DFT results

Calculations on As substituted for Si at the Ta-terminated WC-type TaN(0001) // Pnma NiSi(010) coincidence interface (one solute per 1.42 nm² of interface, lattice-matched at 5:19 surface cells with a 7.4° twist, mismatch strain of 3.5% and -3% taken up by TaN) with PBEsol (remark: not checked against measurements; an idealized interface, with no sites tried inside the TaN) yield an E_seg at the most stable segregation site, relative to a substitutional site in bulk NiSi (negative if bound) of -0.28 eV. Calculations on N on O's site next to interstitial Li in α-quartz SiO2 (P3221) (charge -1, spin 1/2, about C1 symmetry, nucleus: O with 2 Si at 1.61 to 1.63 Å, 3.29 Å from the atom with the most spin) with HSE06 (remark: this charge is never the stable one) yield an isotropic hyperfine parameter a for ¹⁷O of -16.8 MHz, an anisotropic ¹⁷O hyperfine coupling constant b (A∥ = a + 2b) of -2.24 MHz, an electric quadrupole interaction constant eQV_zz/h of O-17 of -5.62 MHz, an EFG asymmetry (Vxx − Vyy)/Vzz of 0.16, a net unpaired spin inside the atomic Voronoi polyhedron of 0.028 electrons and a s-orbital spin population in the atom's PAW sphere of 0.002 electrons. With LAK with a full core hole on r²SCAN geometries, we obtain for an O atom (neighbours Zn at 2.00 Å (which has 5 O), Zn at 2.02 Å (5 O), Zn at 2.06 Å (4 O), Zn at 2.17 Å (5 O), In at 2.17 Å (6 O)) in amorphous indium zinc oxide with an atomic In:Zn ratio of 1:5 (defect-free quenched configuration #3, spectral broadening 1 eV, measured ZnO peak used as the energy calibration standard) (remark: such values missed their lab check; a learned potential made the glass) a leading-edge position of the O K-edge XAS at σ_abs = 0.25 Mb of 532.01 eV, an O K-edge absorption centroid position in the 528–548 eV window of 538.82 eV, an O K-edge NEXAFS peak position (1st of 2) of 533.9 eV and an absorption peak position E_peak at the O K edge (peak 2 of 2) of 539.3 eV. With HSE06, we obtain for interstitial Ta in MgAl2O4 spinel (Fd-3m) (remark: a lower state may be missing; spin-orbit coupling matters here, and is left out; less sure for a partly filled d or f shell; an unsure finite-size correction; the host's gap may be too narrow; this method missed its lab check) a (5+/4+) defect level above the top of the valence band of 2.63 eV and a (5+/4+) defect level below the bottom of the conduction band of 4.56 eV.